clean Ir(111) surface, band of the symmetric C-H stretch of CH2 bonded to C and Ir (one mode per cell) at the reacting site after the step ZnEt* → Zn* + Et* (earlier: ZnEt2 dissociates at its bond to Et), slab model with a cell area of 1.0 nm²
functional: PBEsol
remark: the product may have lower forms
mean length of the bonds involved in the stretch: 1.104 Å

amorphous In-Ga-Zn oxide (In:Ga:Zn = 2:1:1), O atom (bonded to 3 In and 1 Ga; 3.28 Å from the defect) at interstitial H (charge -1; as H on metal; nearest metals In at 1.8 Å, In at 2.1 Å, In at 2.8 Å, Ga at 3.1 Å and In at 3.2 Å)
functional: LAK on r2SCAN geometries
remark: such values missed their lab check; a learned potential made the glass; usually not the lowest form at this charge
C_Q(¹⁷O): 2.28 MHz

cubic yttrium(III) oxide, O–H defect pair (O_i–H_i), charge +1, C1 symmetry, local vibrational mode: the 3rd highest of 4, mainly a stretch of O-O
functional: PBEsol at r2SCAN's lattice
remark: its lab check passed, but had no case like this; the structure may be metastable in r2SCAN
harmonic vibrational frequency: 903 cm-1

β-Si3N4(0001) with 6.0 NH2/nm² and 6.0 NH/nm², band of the antisymmetric Si-N stretch of NH bonded to two Si (one mode per cell) at the reacting site after the step N-H* + SiCl4 → N-SiCl3* + HCl, slab model with a cell area of 1.5 nm²
functional: PBEsol
remark: not checked against measurements; the product may have lower forms
IIR per cell (E ⊥ surface): 94 km/mol

baddeleyite (zirconium oxide), substitutional Se impurity at the O site (Se_O), net charge -1, electron spin 1/2, host O site with 3 bonds to Zr averaging 2.09 Å, symmetry close to C1
functional: HSE06
total net spin on oxygen atoms: 0.27 electrons
total net spin on selenium atoms: 0.01 electrons
total net spin on zirconium atoms: 0.72 electrons

3-atom Mn cluster on bare C54-TiSi2(001), lowest-energy structure lying parallel to the surface
functional: r2SCAN+rVV10
remark: the thin slab distorts; the surface is metastable, as it has a lower form
smallest Mn-Mn separation within the cluster: 2.91 Å
nearest-neighbour distance to surface Si: 2.42 Å
net Bader charge of the cluster: 0.35 e
Σm_Hirshfeld over the cluster atoms (spin only): 11.8 μ_B
E_adh (vs. isolated cluster at its as-adsorbed geometry, positive if bound): 7.08 eV

adsorbate-free GaAs(110), reaction PH3(g) → PH2* + H* (dissociative adsorption; PH2 goes to the Ga atom and H to the Bi atom) at two bonded surface atoms (bare Ga and bare Bi), 1.35 nm² simulation cell
functional: HSE06-D3(BJ)//r2SCAN+rVV10
remark: not checked against measurements
E_ads before reaction (negative = bound): -0.95 eV
product energy referenced to the separated reactants: 0.00 eV

180° domain wall on (100) in ferroelectric orthorhombic Pca2_1 HfO2 with Mg substituted for Hf at the wall, defect at (0, 0, 0) of the nonpolar prototype cell, charge state -2, one per 51 Å² of a wall that preserves the tetragonal pattern and polar-layer registry and moves with each O staying in its cation tetrahedron
functional: HSE06 on r2SCAN+rVV10 geometries
remark: not checked against measurements; depends on the cell's width
total barrier to moving the same area of domain wall with no defect present: 0.337 eV

Ga_Al centre near the interface of Al2O3-capped GaN(0001), 1.1 Å into the amorphous Al2O3 from interface 2, the N face, (000-1), of GaN against Al2O3, at a site bonded to 1 N + 4 O, Fermi level at the VBM of GaN, against α-Ga and fcc Al
functional: HISS
remark: one site in one model; a hybrid's energy for a metal is a doubtful reference; not checked against measurements
E^f (q = +1): 2.30 eV
E^f (q = 0): 2.78 eV

solid Cr(C9H10S)(CO)3 (C9H10S has SMILES CC1SCc2ccccc21), molecular lattice, space group P21, primitive-cell Z = 2
functional: r2SCAN+rVV10//rev-vdW-DF2
remark: the same calculation in rev-vdW-DF2 missed its lab check on differences between like compounds
static-lattice sublimation energy: 126.5 kJ/mol
solid-to-gas enthalpy change at 298 K: 120.9 kJ/mol

a-ZrO2/a-Al2O3 stack, Zr atom (bonded to 7 O at 2.08 to 2.23 Å; 2.2 Å from the defect's centre; 4.0 Å into the amorphous ZrO2 from the interface) at an O vacancy (charge +2; 4.1 Å into the amorphous ZrO2 from the interface) in a stack
functional: HSE06 ΔSCF
remark: atoms' shifts narrowly missed their lab check; one small model of the interface; includes a wider rearrangement of the stack
core-level shift (CLS) of Zr 3d from its mean binding energy inside the pristine (defect-free) amorphous ZrO2: 0.48 eV

cubic scandium(III) oxide, vacancy–N defect pair (V_Sc–N_O), defect charge +2, Sc site with CN = 6, host d(Sc–O) = 2.08–2.16 Å
functional: r2SCAN
q_Bader(Sc) for one atom 3.7 Å from the defect center: 2.08 e
q_Bader(O) for one atom 3.8 Å from the defect center: -1.38 e
q_Bader(Sc) for one atom 4.4 Å from the defect center: 2.08 e
2-atom average of the O net atomic charge (Bader) at 5.0 Å from the defect center: -1.35 e
q_Bader(O) for one atom 5.2 Å from the defect center: -1.36 e

gas-phase reaction Hf(CH3)2Cp2 + cyclo[OSiH2OSiH2OSiH2OSiH2] → Hf(OSiH2OSiH2OSiH2OSiH2(cyclo[CHCHCHCHCH]))(CH3)2Cp, second reactant: a molecular model of a siloxane ring of four Si; surface modeled: silica
functional: transition-state theory with Eckart tunneling on PW6B95-D3(BJ)//ωB97X-D3(BJ)
remark: not checked against measurements; another of the model's groups binds in the highest saddle, which may lie too low
log10 of the high-pressure-limit rate constant (cm³ molecule⁻¹ s⁻¹) at 100 °C: -37.5
log10 of the high-pressure-limit rate constant (cm³ molecule⁻¹ s⁻¹) at 200 °C: -33.2
log10 of the high-pressure-limit rate constant (cm³ molecule⁻¹ s⁻¹) at 300 °C: -30.3
log10 of the high-pressure-limit rate constant (cm³ molecule⁻¹ s⁻¹) at 400 °C: -28.2

zinc-blende SiGe (space group F-43m), P on Si's site next to a vacancy of Si, an ordered alloy, net spin 1 μB at charge -2 and 0 μB at charge -3
functional: HISS
remark: the same atoms are lower as another defect; such values missed their lab check
vertical electron photoionization energy of the defect in charge state -3: 0.19 eV
vertical emission energy for radiative hole capture at charge state -3: 1.16 eV

reaction Rh(CH2CHCH2)(CO)2* → Rh(CH2CCH2)(CO)2* + H* on Si-terminated MnP-type RhSi(011) (axes b < a < c) precovered with 20.2 Rh per nm², periodic surface cell of 1.58 square nanometres
functional: r2SCAN+rVV10//rev-vdW-DF2
remark: the same calculation in rev-vdW-DF2 missed its lab check on clean surfaces' barriers; the surface itself rearranges
saddle-point energy with respect to the gaseous reactant: -4.18 eV
change in transition-state energy from the clean surface, with both energies relative to the gas: -3.00 eV

InAl7N8 (space group Cm), Au on In's site, an ordered alloy
functional: HSE06
remark: spin-orbit coupling matters here, and is left out; less sure for a partly filled d or f shell; the host's gap may be too narrow
(0/+) CTL above the VBM: 1.23 eV
(0/+) CTL below the CBM: 3.31 eV
(−/0) CTL above the VBM: 2.01 eV
(−/0) CTL below the CBM: 2.53 eV
(2−/−) CTL above the VBM: 2.68 eV
(2−/−) CTL below the CBM: 1.86 eV

gas-phase abstraction reaction of O atoms with GeH4 to give GeH3 and OH
functional: CCSD(T)//ωB97X-D3(BJ)
remark: the same calculation in ωB97M-V missed its lab check on activation energies; its basis overbinds saddles with such heavy atoms, so the barrier is probably too low
activation enthalpy ΔH‡ at 298 K for the triplet pathway from isolated reactants: 11.4 kJ/mol

aqueous HF-assisted peracetic acid oxidation of the Si-Si bond of SiH2F-SiH3, a cluster model for silicon, 3 extra explicit H2O, preassociated etchant at 1 mol/L, multistep oxidation
functional: ωB97M-V/SMD//B3LYP-D4
remark: this method missed its lab check
Eel(reactant complex) − Eel(separated reactants): -28.5 kJ/mol
relative electronic energy of TS1 (Si–O formation and H transfer, separated reactants set to zero): -14.3 kJ/mol
electronic energy of the intermediate adduct with respect to the isolated reactants: -16.3 kJ/mol
electronic energy of the second transition state relative to the separated reactants (Si-O forms, Si-Si breaks, O-O breaks and 3 H transfers): 29.3 kJ/mol
electronic energy of the product complex relative to the isolated reactants: -592.0 kJ/mol

amorphous In-Zn mixed oxide with a molar In-to-Zn ratio of 1:2, mean spectrum of 56 random O atoms, defects: none, broadening: 1 eV, energy calibration: ZnO peak (expt.)
functional: r2SCAN with a full core hole
remark: not checked against measurements; a learned potential made the glass
O K-edge absorption cross section at the 1st of 2 peaks: 0.92 Mb
maximum cross-section σ_max of O K-edge absorption peak 2 of 2: 0.75 Mb

P on Ru's site in amorphous Ru50Ti50, mean over sites
functional: r2SCAN
remark: this method missed its lab check; a learned potential made the glass; sites were chosen for an easy hop of the host's atom
relative activation energy for vacancy hopping vs Ru (barrier difference less binding): -0.36 eV

clean Al(111) surface, F atom (in F4W; bonded to W, and to Al of the surface; one of 3 alike) of the adsorbed product of the step WF5* → WF4* + F* (earlier: WF6 dissociates at its bond to F), at a coverage of 0.91/nm²
functional: r2SCAN on r2SCAN+rVV10 geometries
remark: not fully relaxed in its magnetic state; may be in another magnetic state; the product may have lower forms
Bader atomic charge q(F) in the electronic ground state: -0.82 e
Bader charge on F in the core-hole state, including the charge of the hole: -0.10 e
core-hole-induced increase in the adsorbate's Bader electron count (overestimates CT): 0.58
initial-state F 1s CLS range over like atoms (max − min): 0.42 eV

a free-standing (001) film of 6 cation layers cut from monoclinic (P21/c) Hf0.5Zr0.5O2, Hf and Zr in alternate planes, 2×1 cell, bare, doped with 2 In for Hf and 1 O vacancy per 53 Å² cell, dopants in the middle layers
functional: PBEsol on r2SCAN+rVV10 geometries
remark: not checked against measurements; its sign can depend on which middle layer the dopants took
change with doping in E_vac(high) − E_vac(low), with high and low denoting the faces as ranked before doping: -0.29 eV

the reaction Cu(C2H4)* → Cu* + C2H4* on Al/Cu-terminated θ-CuAl2(101)
functional: r2SCAN+rVV10//rev-vdW-DF2
remark: this method puts whole depositions too far uphill
energy of reaction with all species adsorbed separately: 0.11 eV

cubic boron arsenide (space group F-43m), Ti interstitial defect (Ti_i), charge state +1, 3 unpaired electrons, free-carrier scattering neglected, defect concentration 1 × 10²⁰ cm⁻³, T = 300 K, RTA
functional: PBEsol (partly with r2SCAN force constants) + T-matrix and Boltzmann transport
remark: the same calculation in r2SCAN missed its lab check on dopants that give free carriers; leaves out scattering by the defect's spin or reorientation
50% accumulation frequency of the lattice thermal conductivity: 2.0 THz
phonon mean free path ℓ at which the normalised accumulated κ is 50%: 780 nm